Compound  Case  Functional  Remark  Transition level above valence band (+1/0) [eV]  Transition level below conduction band (+1/0) [eV]
cubic dysprosium oxide  Cr in an interstitial position  HSE06  a lower state may be missing; less sure for a partly filled d or f shell; the host's gap may be too narrow; this method missed its lab check  4.78  0.68